Simulation summary

YSc6InN8 (#12) by PBEsol → theoretical bandgap energy 0.31 eV
MgHg4Zn2S7 (#44) by SevenNet-l3i5+D3(BJ) (machine-learned potential) → ΔH_f -0.57 eV/atom